Formula, Symmetry, Theory, Elastic constant C33 [GPa], Elastic constant C44 [GPa], Poisson's ratio (Hill average), Longitudinal speed of sound in a polycrystal [km/s], Transverse speed of sound in a polycrystal [km/s], Elastic Debye temperature [K]
TaRu₂Al₂Ge (tantalum ruthenium aluminum germanide), "I4/mmm, #139", PBEsol, 305.8, 107.3, 0.288, 5.826, 3.176, 436.0